First-principles data

Q: What does HSE06+MBD-FI (on r2SCAN+rVV10's structures) give for TiTe5 (Cmcm, #63) (scheme: MBD-FI, parts: layers)?
A: The exfoliation energy in HSE06+MBD-FI is 16.1 meV/Å².